Computed values

Crystal & Symmetry & System & Theory & Remark & Result \\
\hline
hexagonal tantalum(III) nitride & P$\bar{6}$m2 & Fe substituting for N (Fe$_{\mathrm{N}}$), chemical-potential range limited by precipitation of the pure elements or by vacancies forming spontaneously, without other compounds as competing phases & r²SCAN & not checked against measurements; may not be converged with the cell's size & heat of solution of bulk iron at the Ta-rich limit 7.08 eV; heat of solution of bulk iron at the N-rich limit 9.74 eV \\
hexagonal titanium diboride & P6/mmm & Ca substituting for Ti (Ca$_{\mathrm{Ti}}$), chemical-potential range limited by precipitation of the pure elements or by vacancies forming spontaneously, without other compounds as competing phases & RPBE on r2SCAN geometries & not checked against measurements; may not be converged with the cell's size & heat of solution of bulk calcium at the Ti-rich limit 4.07 eV; heat of solution of bulk calcium at the B-rich limit 0.96 eV \\
RuSi & Pm-3m & In on Ru's site & RPBE on r2SCAN geometries & not checked against measurements; may not be converged with the cell's size & solution energy of In relative to bulk In and bulk Ru 5.21 eV \\